formula; system; method; remark; result
amorphous indium-gallium oxide (1:1 In:Ga); "In atom (bonded to 6 O; 3.89 Å from the defect) at an O vacancy (charge 0; the missing O was bonded to 3 In and 1 Ga; nearest metals Ga at 1.8 Å, In at 1.8 Å, In at 2.2 Å, In at 2.5 Å and Ga at 3.3 Å)"; LAK on r2SCAN geometries; "such values missed their lab check, which had only other elements; a learned potential made the glass"; C_Q(¹¹⁵In) -181 MHz
amorphous InGaZnO4 quenched at 3 K/ps; "In atom (neighbours O at 2.10, 2.12, 2.14, 2.16, 2.20 and 2.49 Å; nearest metal Ga at 3.34 Å; 2.63 Å from the defect) at interstitial H (charge +1; as a hydroxyl; nearest metals Zn at 2.4 Å, Zn at 2.5 Å, In at 2.6 Å, In at 2.8 Å and Ga at 3.3 Å)"; HSE06 on r2SCAN geometries; "such values missed their lab check, which had only other elements; a learned potential made the glass"; "C_Q(¹¹⁵In) 272 MHz; quadrupole asymmetry parameter η 0.41"
amorphous oxide with a metal composition of In:Ga:Zn = 5:1:3; "In atom (with a share of the trapped electrons; neighbours O at 2.12, 2.14, 2.25 and 2.32 Å; nearest metal Zn at 2.62 Å; 3.66 Å from the defect) at interstitial H (charge -1; as a hydroxyl; nearest metals Zn at 2.4 Å, In at 2.6 Å, Zn at 2.6 Å, In at 2.7 Å and Zn at 2.9 Å)"; LAK on r2SCAN geometries; "such values missed their lab check, which had only other elements; a learned potential made the glass; it may ionize in a larger cell; metals trap two of the electrons, and in HSE06 such forms are almost never as stable as charge +1; includes a lasting rearrangement of the glass"; "C_Q(¹¹⁵In) -341 MHz; quadrupole asymmetry parameter η 0.27"
amorphous In2O3; In atom (bonded to 5 O at 2.08 to 2.24 Å), defect-free, quenched sample 1; r2SCAN; "such values missed their lab check, which had only other elements; a learned potential made the glass; the sign means little, as η is near 1"; "C_Q(¹¹⁵In) -269 MHz; quadrupole asymmetry parameter η 0.97"
amorphous In-Ga-Zn oxide (In:Ga:Zn = 1:3:6); "In atom (neighbours O at 2.11, 2.14, 2.18, 2.22, 2.23 and 2.30 Å; nearest metal Zn at 3.13 Å; 2.89 Å from the defect) at interstitial H (charge +1; as a hydroxyl; nearest metals Ga at 2.3 Å, Zn at 2.5 Å, In at 2.6 Å, In at 2.9 Å and Ga at 2.9 Å)"; HSE06 on r2SCAN geometries; "such values missed their lab check, which had only other elements; a learned potential made the glass"; "C_Q(¹¹⁵In) -198 MHz; quadrupole asymmetry parameter η 0.36"
amorphous oxide with a metal composition of In:Ga:Zn = 4:2:3; "In atom (bonded to 6 O; 2.66 Å from the defect) at interstitial H (charge +1; as a hydroxyl; nearest metals Ga at 2.4 Å, In at 2.7 Å, Ga at 2.8 Å, In at 2.8 Å and In at 2.8 Å)"; r2SCAN; "such values missed their lab check, which had only other elements; a learned potential made the glass"; "C_Q(¹¹⁵In) -145 MHz; quadrupole asymmetry parameter η 0.61"
amorphous In-Zn oxide (In:Zn = 1:1); "In atom (bonded to 6 O; 2.60 Å from the defect) at interstitial H (charge +1; as a hydroxyl; nearest metals Zn at 2.4 Å, Zn at 2.6 Å, In at 2.6 Å, In at 2.8 Å and In at 3.0 Å)"; r2SCAN; "such values missed their lab check, which had only other elements; a learned potential made the glass"; "C_Q(¹¹⁵In) -139 MHz; quadrupole asymmetry parameter η 0.51"
amorphous indium-gallium oxide (2:1 In:Ga); "In atom (bonded to 6 O; 2.99 Å from the defect) at interstitial H (charge -1; as a hydroxyl; nearest metals Ga at 2.3 Å, In at 2.6 Å, Ga at 2.7 Å, In at 3.0 Å and Ga at 3.5 Å)"; HSE06 on r2SCAN geometries; "such values missed their lab check, which had only other elements; a learned potential made the glass; it may ionize in a larger cell; metals trap two of the electrons, and in HSE06 such forms are almost never as stable as charge +1; includes a lasting rearrangement of the glass"; C_Q(¹¹⁵In) 236 MHz
amorphous oxide with a metal composition of In:Ga:Zn = 1:3:2; "In atom (bonded to 6 O; 3.89 Å from the defect) at an O vacancy (charge 0; the missing O was bonded to 1 Ga and 3 Zn; nearest metals Zn at 1.4 Å, Ga at 1.6 Å, Zn at 2.0 Å, Zn at 2.0 Å and Ga at 3.1 Å)"; LAK on r2SCAN geometries; "such values missed their lab check, which had only other elements; a learned potential made the glass; the sign means little, as η is near 1"; C_Q(¹¹⁵In) 249 MHz
amorphous oxide with a metal composition of In:Ga:Zn = 2:1:1; "In atom (bonded to 5 O; to 6 O without the defect; 2.62 Å from the defect) at an O vacancy (charge +2; the missing O was bonded to 3 In and 1 Zn; nearest metals In at 2.4 Å, Zn at 2.5 Å, In at 2.6 Å, In at 2.6 Å and In at 3.4 Å)"; HSE06 on r2SCAN geometries; "such values missed their lab check, which had only other elements; a learned potential made the glass"; C_Q(¹¹⁵In) 270 MHz
amorphous oxide with a metal composition of In:Ga:Zn = 2:1:3; "In atom (bonded to 5 O; 3.93 Å from the defect) at an O vacancy holding two H (charge 0; as two H on metals; the missing O was bonded to 1 In, 1 Ga and 2 Zn; nearest metals Ga at 1.9 Å, Zn at 2.1 Å, Zn at 2.1 Å, In at 2.4 Å and Zn at 3.3 Å)"; r2SCAN; "such values missed their lab check, which had only other elements; a learned potential made the glass"; "C_Q(¹¹⁵In) -303 MHz; quadrupole asymmetry parameter η 0.48"
amorphous oxide with a metal composition of In:Ga:Zn = 10:1:1; "In atom (bonded to 6 O; 3.84 Å from the defect) at interstitial H (charge +1; as a hydroxyl; nearest metals In at 2.6 Å, In at 2.7 Å, In at 2.7 Å, Ga at 2.9 Å and In at 3.0 Å)"; r2SCAN; "such values missed their lab check, which had only other elements; a learned potential made the glass"; "C_Q(¹¹⁵In) 127 MHz; quadrupole asymmetry parameter η 0.37"
amorphous oxide with a metal composition of In:Ga:Zn = 1:1:2; In atom (bonded to 6 O at 2.05 to 2.48 Å), sample 5, generated by quenching, no defect introduced; LAK on r2SCAN geometries; "such values missed their lab check, which had only other elements; a learned potential made the glass"; C_Q(¹¹⁵In) 82 MHz
amorphous oxide with a metal composition of In:Ga:Zn = 2:3:1; "In atom (bonded to 6 O; to 5 O without the defect; 3.54 Å from the defect) at an O vacancy holding one H (charge +1; as H on metal; the missing O was bonded to 2 In, 1 Ga and 1 Zn; nearest metals Ga at 1.8 Å, In at 2.1 Å, Zn at 2.5 Å, In at 2.5 Å and In at 3.6 Å)"; r2SCAN; "such values missed their lab check, which had only other elements; a learned potential made the glass"; "C_Q(¹¹⁵In) 365 MHz; quadrupole asymmetry parameter η 0.29"
amorphous In-Ga-Zn oxide (In:Ga:Zn = 3:1:1); "In atom (neighbours O at 2.06, 2.10, 2.13 and 2.17 Å; H at 1.85 Å; nearest metal Ga at 3.10 Å; 1.85 Å from the defect) at an O vacancy holding one H (charge +1; as H on metal; the missing O was bonded to 2 In and 1 Zn; nearest metals In at 1.9 Å, In at 2.2 Å, Zn at 3.0 Å, Ga at 3.2 Å and In at 3.7 Å)"; HSE06 on r2SCAN geometries; "such values missed their lab check, which had only other elements; a learned potential made the glass; includes a lasting rearrangement of the glass"; "C_Q(¹¹⁵In) 137 MHz; quadrupole asymmetry parameter η 0.80"
amorphous oxide with a metal composition of In:Ga:Zn = 3:1:2; "In atom (bonded to 5 O; to 6 O without the defect; 2.35 Å from the defect) at an O vacancy (charge 0; the missing O was bonded to 2 In and 1 Ga; nearest metals In at 1.7 Å, In at 2.3 Å, Ga at 2.4 Å, Ga at 3.1 Å and Zn at 3.5 Å)"; HSE06 on r2SCAN geometries; "such values missed their lab check, which had only other elements; a learned potential made the glass; it may ionize in a larger cell"; C_Q(¹¹⁵In) -285 MHz
amorphous indium-gallium oxide (1:2 In:Ga); "In atom (bonded to 5 O; 3.79 Å from the defect) at interstitial H (charge +1; as a hydroxyl; nearest metals Ga at 2.4 Å, In at 2.5 Å, Ga at 2.6 Å, In at 2.7 Å and Ga at 2.8 Å)"; HSE06 on r2SCAN geometries; "such values missed their lab check, which had only other elements; a learned potential made the glass"; C_Q(¹¹⁵In) -291 MHz